Ga_i in gallium monophosphide (GaP) (charge +2, spin 1/2, about Td symmetry, nucleus: P with 5 Ga at 2.41 to 2.46 Å, 2.41 Å from the atom with the most spin, mean of 4 alike) was studied in PBEsol on HSE06 geometries (remark: the isotropic part lacks core polarization; in a test radical the isotropic part was over 25% off the all-electron value), where its isotropic ³¹P hyperfine coupling a equals 81.3 MHz and its axial ³¹P hyperfine coupling b (A∥ = a + 2b) equals 7.29 MHz.